Computed values

Compound & Functional & C-H distance in the transition state (breaking bond) [Å] & H-O distance in the transition state (forming bond) [Å] & Magnitude of the transition state's imaginary frequency (rigid slab) [cm-1] & Net Bader charge on the adsorbate in the transition state [e] & Zero-point correction to the forward barrier [eV] \\
\hline
the reaction Ru(CH2CHCHCH2)* + O* → Ru(CH2CHCHCH)* + OH* on Ru(10-11) & rev-vdW-DF2 & 1.48 & 1.32 & 1610 & -0.94 & -0.16 \\